DFT results

## out-diffusion of hydrogen at the (10-11) face of ruthenium, the most weakly bound atom of an adsorbed layer of 15.1 H atoms/nm² (10 per cell), with the others left on the surface, from its most stable site up to 2.15 Å deep to that on the surface
RPBE on rescaled rev-vdW-DF2 geometries results
remark: not checked against measurements; the saddle leads to a state with another adatom moved
effective barrier for the overall process, ZPE not included: 0.42 eV

## hydroxylated (111) surface of bixbyite Y2O3 with a bridging OH density of 3.1 nm⁻², band of the Y-O stretch of O bonded to Mo and Y (mixed with the Mo-Cl stretch of Cl bonded to Mo; one mode per cell) at the reacting site after the step O-H* + MoO2Cl2 → O-MoO2Cl* + HCl, 1.9 nm² cell
PBEsol results
remark: not checked against measurements; the product may have lower forms
IR intensity per cell with the field normal to the surface: 7.6 km/mol

## amorphous In-Ga-Zn oxide (In:Ga:Zn = 2:1:3), Zn atom (bonded to 4 O; 3.89 Å from the defect) at an O vacancy (charge +2; the missing O was bonded to 2 In and 1 Zn; nearest metals Zn at 2.3 Å, In at 2.3 Å, In at 2.8 Å, In at 3.1 Å and In at 3.2 Å)
LAK on r²SCAN geometries results
remark: such values missed their lab check; a learned potential made the glass
C_Q(⁶⁷Zn): 9.9 MHz

## alpha-Al2O3, Cl-N pair (Cl_O–N_O), charge +1, spin 1/2, about C1 symmetry, nucleus: O with 4 Al at 1.87 to 1.97 Å, 2.81 Å from the atom with the most spin
DD-PBE0 on HSE06 geometries results
¹⁷O isotropic hyperfine coupling constant: -4.62 MHz
anisotropic ¹⁷O hyperfine coupling constant b (A∥ = a + 2b): -2.57 MHz
¹⁷O quadrupole coupling constant: 2.43 MHz
Voronoi spin population of the atom: 0.013 electrons

## W_5 on clean hexagonal La2O3(0001), unreacted with the surface
rev-vdW-DF2 results
remark: the same calculation in r2SCAN+rVV10 missed its lab check; the flat form isn't level
E_upright/heaped − E_flat: -0.61 eV

## Pt(111)/w-AlN(0001)/Pt(111) capacitor in short circuit, 8 cation planes thick, fcc Pt strained to fit the film, abrupt single-domain model, with 2/3 N added for each outermost cation at its top interface, polarized toward the top interface
r²SCAN+rVV10 results
remark: not checked against measurements; an electrode reconstructed
normal component of the zero-field polarization for the geometry of the film's central layers, measured from the centrosymmetric layered hexagonal structure: 134.6 μC/cm2
displacement field D in the middle of the film: 134.0 μC/cm2
through-thickness strain in the middle of the film relative to bulk strained to the same in-plane lattice: 0.0 %

## the reaction cyclo[CH2CH2CH2CH2CH2CH2CHCH]* → cyclo[CH2CH2CH2CHCH2CH2CHCH]* + H* on Al/Cu-terminated θ-CuAl2(101)
rev-vdW-DF2 results
r(C···H) of the scissile bond in the transition structure: 1.81 Å
absolute value of the transition-state imaginary frequency, frozen slab: 654 cm⁻¹
q_Bader(ads) at the TS: -0.61 e
ΔE_ZPE‡ for the forward reaction: -0.22 eV

## rocksalt MgO, O interstitial, charge -2, Td symmetry
RPBE at r²SCAN's lattice results
average distance between the defect O atom and 4 neighboring Mg atoms: 1.836 Å